DFT results

DFT-r2SCAN run on trigonal Sc4TaN4 (space group P3m1, no. 156) finished: bulk modulus = 201 GPa
a learned potential, on a structure that the potential relaxed and DFT didn't run on ZrInBi (space group P4/nmm) finished: volume after relaxation with a machine-learning interatomic potential instead of DFT = 25.21 Å³/atom, MLFF formation energy E_form of the MLFF-optimised structure without DFT re-optimisation = -0.256 eV atom⁻¹, energy relative to competing phases from a machine-learning potential, on a geometry optimized with the potential but not with DFT = 123 meV atom⁻¹
DFT-r2SCAN run on orthorhombic Pb7PdTi16O40 (space group Amm2, no. 38), (001)-oriented surface finished: surface energy per unit area = 0.46 J m⁻²
DFT-r2SCAN run on tetragonal Zr2GeO6 (space group I41/a, no. 88) finished: magnetic moment = 0.00 Bohr magnetons per atom
r²SCAN+rVV10 run on CsDyTe4 (space group P4/nbm) finished: volume per atom = 36.8 Å³/atom
DFT-r2SCAN run on orthorhombic VMoN3 (space group Cmcm, no. 63), (112)-oriented surface finished: workfunction = 4.29 eV
the study of doping limits (r²SCAN+rVV10, against HSE06's band edges) run on orthorhombic MgInSbTe (space group Pca21, no. 29) finished: p-type Fermi-level pinning energy above the valence-band maximum = 0.09 eV, CBM energy minus n-type Fermi-level pinning energy = 0.11 eV
r²SCAN+rVV10 run on orthorhombic Sc4Bi3Te (space group Cmmm, no. 65), neutral tellurium-site vacancy (V_{Te}) finished: vacancy-induced change in total magnetic moment = 0.00 Bohr magnetons
r²SCAN+U run on triclinic SrLa15Ni8O24F16 (space group P1, no. 1) finished: modulus of rigidity = 48 GPa, Young's modulus E = 125 GPa
DFT-HSE06 run on orthorhombic Gd3Si2O8Br (space group Ima2, no. 46) finished: computed E_gap = 5.66 eV
DFT-r2SCAN run on hexagonal Hf2Se (space group P63/mmc, no. 194) finished: heat of formation = -0.93 eV atom⁻¹
DFT-r2SCAN run on tetragonal Ni23CuSn4Ge2TeSe3 (space group P4mm, no. 99) (remark: the magnetic order is undecided) finished: highest magnetic moment on any atom = 0.22 Bohr magnetons, saturation magnetization = 0.01 T, magnitude of the spin polarisation P at the Fermi energy = 6 %, lowest energy among non-FM spin configurations, referenced to FM = 0.0 meV per magnetic atom